Computed values

the reaction Al(CH3CH(CH2)CH3)(Me-amd)* → Al(Me-amd)* + CH3CH(CH2)CH3* on Al/Sc-terminated Al3Sc(111), Me-amd: N,N'-dimethylacetamidinate; r2SCAN+rVV10//rev-vdW-DF2 (remark: this method puts whole depositions too far uphill); ΔE_rxn (species adsorbed separately): 0.32 eV